Computed values

| formula | system | method | remark | result |
|---|---|---|---|---|
| O_i in a-In-Ga-Zn-O (In:Ga:Zn = 4:1:1) | at a site where it rests at charge 0 as a peroxide ion, with O bonded to Zn at 2.08 Å, In at 2.16 Å, and O bonded to In at 2.18 Å, In at 2.31 Å, Zn at 2.36 Å, Fermi level at the conduction band minimum, against ½O2 | HSE06 hybrid DFT | a learned potential made the glass; not checked against measurements, and a related check on crystals missed; one site in one model | formation energy (charge 0) 0.64 eV; formation energy (charge -2) -0.31 eV |
| cyclo[C(CH(CH)(CH2))CCHC(CH3)(O)CCH]* on Ru(10-15) | - | r2SCAN+rVV10//rev-vdW-DF2 | the same calculation in rev-vdW-DF2 missed its lab check | formation energy (against CH4(g), H2O(g) and H2(g)) 9.68 eV |